The band of the antisymmetric deformation of CH3 bonded to C (mixed with the scissor of CH2 bonded to C and N; 7 modes per cell) at the reacting site after the step Si-H* + Hf(NEtMe)4 → Si-Hf(NEtMe)3* + HNEtMe on Si(111), with one H on each top Si atom (1.2 nm² cell) was studied in r2SCAN+rVV10 (remark: not checked against measurements; this method's intensities are noisy on Si and Ge, and weak ones by twofold or more; the product may have lower forms), where its surface-normal component of the infrared intensity per cell equals 0.9 km/mol.
The band of the Si-O stretch of OH bonded to Si (mixed with the motion of the slab's own bonds; one mode per cell) at the reacting site before the step O-H* + O-SiCl3* → (O)2SiCl2* + HCl (earlier: SiCl4 binds at O-H and loses Cl as HCl) on amorphous SiO$_{2}$ surface carrying 4.1 × 10¹⁴ OH/cm² (1.5 nm² cell) was studied in rev-vdW-DF2 (remark: not checked against measurements; one small patch, and a learned potential made the glass), where its surface-normal component of the infrared intensity per cell equals 9.5 km/mol.